When the Fe interstitial (Feᵢ) in α-Al₂O₃ (charge +3, spin 1/2, about Ci symmetry, nucleus: Al with 6 O at 1.80 to 2.10 Å, 2.85 Å from the atom with the most spin, mean of 2 alike, the lower in isotropic coupling's size of 2 such) is calculated with HSE06 (remark: the isotropic part lacks core polarization), the principal ²⁷Al hyperfine coupling of smallest magnitude is 2.02 MHz, the aluminum-27 A-tensor principal value ranked second by magnitude is 2.10 MHz and the largest-magnitude principal component of A(²⁷Al) is 5.16 MHz.

When the Mn + Hg system (two neutral atoms in free space) (lowest-lying state found, unrestricted orbitals) is calculated with scalar-relativistic r2SCAN, the mean-square total spin ⟨S²⟩ at a distance of 2.2 Å is 8.78, the mean-square total spin ⟨S²⟩ at a distance of 2.4 Å is 8.78, the mean-square total spin ⟨S²⟩ at a distance of 2.6 Å is 8.78 and the mean-square total spin ⟨S²⟩ at a distance of 2.8 Å is 8.78.

When Al(N(CH₃)₂)Cl(ads) on CoAl(110) (Al/Co-terminated) is calculated with rev-vdW-DF2, the net Bader charge of the adsorbate is 0.19 e, the work-function difference between the surface with and without the adsorbate, one adsorbate per 0.91 nm² is -0.09 eV and the upper end of the adsorbate's harmonic vibrational spectrum is 2978 cm⁻¹.

We ran r2SCAN+rVV10 on the reaction MoO2Cl2 → MoOCl2* + O* at a full inhibitor layer of butylamine (bound by BuNH2 → C4H10N* + ½ H2; 5.9 per nm²), less one molecule per cell, on bare Mo(110) (1.54 nm² cell) (remark: not checked against measurements; other bonds change too) and found that its final-state energy with products adsorbed, relative to reactants at infinite separation is -4.53 eV.

When a substitutional Li impurity at the Al site (Li_Al) in CsCl-type RuAl is calculated with PBEsol (remark: not checked against measurements), the trace of the relaxation volume tensor is -1.6 Å3, the slope of the defect formation energy versus biaxial strain in the (001) plane (tensile positive) is 23 meV/% and the slope of defect formation energy vs. axial tensile strain, uniaxial stress in the [100] direction is 8 meV/%.

When the reaction SiH2(g) + Cl* → SiH2Cl* (insertion in a surface bond) at a surface Ge atom on Ge(111) surface with Cl termination (A = 1.25 nm² per surface cell) is calculated with r2SCAN+rVV10 (remark: not checked against measurements; a structure isn't fully relaxed), the adsorption energy before reaction (negative if bound) is -0.42 eV.

We ran HSE06 on an adatom of Au on free-standing monolayer 1T-ZrSe2 (remark: such values missed their lab check) and found that its ε(0/+) − Ev is 0.94 eV, its Ec − ε(0/+) is 0.27 eV and its (+1/0) transition level referenced to vacuum is -5.24 eV.

We ran one-shot HSE06 on r2SCAN+rVV10 orbitals and geometries on a free-standing Hf₀.₅Zr₀.₅O₂ slab (parent phase: polar orthorhombic Pca21, orientation: (110), cation layers: 8) (polar c axis, layer-by-layer Hf/Zr ordering, 3 adsorbed H₂O per face per 37 Å² surface unit cell) (remark: not checked against measurements; sensitive to the arrangement of H; the k-mesh can miss a band edge) and found that its VBM depth below the mean vacuum level of the two faces is 6.64 eV, its electron affinity E_vac − EC (avg. of both sides) is 0.68 eV and its calculated VBM–CBM gap (counting any surface states) is 5.96 eV.